crystal; symmetry; system; method; remark; result
TiTaSi4; F222; substitutional germanium impurity at the silicon site (14-fold site), substituted fraction x = 1/24; r²SCAN; -; DOS within ~0.4 eV of EF 0.261 states/eV per atom
breithauptite (NiSb); P63/mmc; -; LDA; -; DOS within ~0.4 eV of EF 0.537 states/eV per atom
MoVS2Te2; P-6m2; Cl substituting for S, 12.5% Cl; PBE+D3(BJ); -; "DOS within ~0.4 eV of EF 0.642 states/eV per atom; spin polarization P close to the Fermi level -12.79 %; total magnetization of the cell 3.602 μB; maximum local spin moment 0.644 μB"
Ba2CuO2Se; P4/mmm; neutral barium monovacancy, 24 atoms per supercell; PBE; doubtful; DOS within ~0.4 eV of EF 0.521 states/eV per atom
BaHfFe2Si2; P4mm; neutral hafnium monovacancy, 24 atoms per supercell; PBE; -; "DOS within ~0.4 eV of EF 0.882 states/eV per atom; total magnetization of the cell 0.018 μB; maximum local spin moment 0.005 μB; spin polarization P close to the Fermi level -1.58 %"
VW3Si8; Immm; -; PBE; -; DOS within ~0.4 eV of EF 0.250 states/eV per atom
alpha-MgPd3; I4/mmm; neutral antisite palladium on the magnesium sublattice, 32 atoms per supercell; PBE; doubtful; DOS within ~0.4 eV of EF 0.809 states/eV per atom
HfZrN2; P4/nmm; substitutional oxygen impurity at the nitrogen site (next to 5 Hf and 1 Zr), substituted fraction x = 1/16; PBEsol; -; DOS within ~0.4 eV of EF 0.327 states/eV per atom
WCrSi4; C2/m; Mn substituting for Cr, 1 in 6; PBEsol; -; "DOS within ~0.4 eV of EF 0.201 states/eV per atom; spin polarization P close to the Fermi level 6.47 %; total magnetization of the cell 0.337 μB; maximum local spin moment 0.285 μB"
Hf2Ti2C3N; R-3m; -; LDA; -; DOS within ~0.4 eV of EF 0.228 states/eV per atom
CsSi; Cmcm; neutral nitrogen at an interstitial site, 36 atoms per supercell; PBEsol; doubtful; DOS within ~0.4 eV of EF 0.493 states/eV per atom
Sn2S3Te; Ima2; -; LAK; -; DOS within ~0.4 eV of EF 0.105 states/eV per atom